LaPd4Al(112) surface in P4/mmm, #123
functional: r²SCAN
surface energy σ: 1.41 J/m²

CuAl2SiO6(001) surface in P1, #1
functional: r²SCAN+U
remark: may be polar
surface energy σ: 1.59 J/m²